First-principles data

DFT-r2SCAN gives an In atom (bonded to 5 O; to 6 O without the defect; 2.66 Å from the defect) at an O vacancy (charge +2; the missing O was bonded to 4 In; nearest metals In at 2.4 Å, In at 2.4 Å, In at 2.5 Å, In at 2.7 Å and Zn at 3.0 Å) in amorphous In-Zn-O with In:Zn = 1:2 (remark: not checked against measurements; a learned potential made the glass; the structure isn't a minimum in HSE06; without the cell's charged background, about 0.2 eV higher per unit of positive charge; with the core hole its sign may differ) an initial-state chemical shift of the In 1s binding energy from its mean in the defect-free film of -0.32 eV and a ΔEB(In 1s, initial state) with respect to the same site in the defect-free cell of -0.02 eV.

CCSD(T)//ωB97X-D3(BJ) predicts that the gas-phase dissociative electron attachment e⁻ + Ta(O)Me2 → TaMe2⁻ + O (remark: not checked against measurements; a ground state's spin is unsure) has a thermodynamic energy threshold E_thr at 0 K of 7.72 eV.

DFT-r2SCAN predicts that a Ti–vacancy defect pair (Ti_Sn–v_Sn) in rutile SnO2 (in the lowest form on its migration path) (remark: not checked against measurements) has a lowest principal value of the elastic dipole tensor for q = -4, EF = E_VBM (positive = expansive) of 6.3 eV, an elastic dipole P_mid (intermediate eigenvalue, positive for outward expansion of the crystal), charge -4, EF = VBM of 9.1 eV and a highest principal component of the elastic dipole tensor, P_max (charge state -4, Fermi level at the valence band maximum, positive for expansion of the host) of 9.9 eV.

LC-ωPBE-D3(BJ)/SMD//B3LYP-D4 with no outer waters gives the anation of [Cr(H2O)6]³⁺ by C2H3O2⁻ in aqueous medium to yield [Cr(C2H3O2)(H2O)5]²⁺ and H2O (ligand, in any protonation state: acetate) (remark: the same calculation in ωB97M-V/SMD missed its lab check; the method's mean absolute error on like measurements is 8.8 log units) a log10 of the complex formation constant at 25 °C of 15.6.

transition-state theory with Eckart tunneling on PW6B95-D3(BJ)//ωB97X-D3(BJ) predicts that the gas-phase reaction HfCpCl3 + SiH(OSiH3)3 → HfHCl3 + Si(OSiH3)3(cyclo[CHCHCHCHCH]) (second reactant: a molecular model of a hydride; surface modeled: silica) (remark: not checked against measurements; another of the model's groups binds in the highest saddle, which may lie too low) has a log₁₀ of the rate coefficient in cm³ molecule⁻¹ s⁻¹ at 100 °C in the high-pressure limit of -36.4, a log₁₀ of the rate coefficient in cm³ molecule⁻¹ s⁻¹ at 200 °C in the high-pressure limit of -31.5, a log₁₀ of the rate coefficient in cm³ molecule⁻¹ s⁻¹ at 300 °C in the high-pressure limit of -28.9 and a log₁₀ of the rate coefficient in cm³ molecule⁻¹ s⁻¹ at 400 °C in the high-pressure limit of -27.1.

PBE0-D3(BJ)//ωB97X-D3(BJ) gives the gas-phase ion-pair formation e⁻ + RuCl2(NH2) → RuCl(NH2)⁺ + Cl⁻ + e⁻ (remark: not checked against measurements) a thermodynamic energy threshold E_thr at 0 K of 7.99 eV.

ωB97M-V//ωB97X-D3(BJ) predicts that dissociative electron ionisation of an isolated OsI4 molecule giving neutral OsI3, I⁺ and 2 outgoing electrons (remark: not checked against measurements; includes a large, rough spin-orbit shift) has a thermodynamic energy threshold E_thr at 0 K of 12.22 eV.

r2SCAN+rVV10 gives wurtzite GaN with Zn on 16.7% of the cation sites and Hf on 16.7% of the cation sites (stress-free, one quasi-random Ga32Zn8Hf8N48 cell) (remark: this method missed its lab check) an ε∞,⊥ of 5.91 and an ε∞,∥ of 6.10.

r2SCAN ΔSCF on r2SCAN+rVV10 geometries gives a surface O atom (bonded to Hf, and to Hf of the adsorbate; 0.1 Å above the adsorbate-free surface's top heavy atom) beside the adsorbed product of the step O-H* + O-Hf(OH)3* → (O)2Hf(OH)2* + H2O (earlier: HfCl4 binds at O-H and loses Cl as HCl, then H2O replaces the grafted group's Cl with OH, releasing HCl (three times)) on hydroxylated m-HfO2(-111) slab with 2.3 singly coordinated and 2.3 bridge-bonded OH groups per nm² of surface (coverage 0.76 per nm²) (remark: its lab check passed, but had no case like this; the product may have lower forms) an O 1s binding energy (referenced to the vacuum level of the adsorbate-free surface, calibrated to one measured line) of 535.04 eV, an oxygen 1s core-electron binding energy shift (ΔCEBE) from the same level in the substrate of -0.17 eV, an initial-state O 1s chemical shift referenced to the substrate signal of -0.40 eV and a screening component of the substrate-referenced oxygen 1s binding-energy shift of 0.23 eV.

DFT-r2SCAN predicts that an O atom (bonded to 1 In and 2 Ga; 3.36 Å from the defect) at an O vacancy holding one H (charge -1; as H on metal; the missing O was bonded to 2 In, 1 Ga and 1 Zn; nearest metals Zn at 1.8 Å, Ga at 1.9 Å, In at 2.0 Å, In at 2.6 Å and In at 3.8 Å) in low-density a-InGaZnO4 (ρ = 5.24 g/cm³) (remark: such values missed their lab check; a learned potential made the glass; it may ionize in a larger cell; metals trap two of the electrons, and in HSE06 such forms are almost never as stable as charge +1) has a ¹⁷O quadrupolar coupling constant C_Q of 5.96 MHz and a quadrupole asymmetry parameter η of 0.04.

r2SCAN+rVV10//rev-vdW-DF2 gives the reaction Ir(EtCp)(cod)(g) + AlI3(g) + 9/2 H2(g) → IrAl(s) + 15/2 C2H4(g) + 3/2 I2(g) (cod: 1,5-cyclooctadiene) (remark: this method missed its lab check, putting depositions too far uphill) an electronic contribution to the reaction energy of 3.29 eV, a thermodynamic driving force as ΔG of reaction at 200 °C, each gas at 1 bar of 0.76 eV, a thermodynamic driving force as ΔG of reaction at 300 °C, each gas at 1 bar of 0.17 eV and a thermodynamic driving force as ΔG of reaction at 400 °C, each gas at 1 bar of -0.40 eV.

rev-vdW-DF2 gives AlCl2/γ-TiAl(110) (Al-terminated) (remark: this method missed its lab check) a formation energy (reference species: Al(s), HCl(g), H2(g)) of -3.51 eV.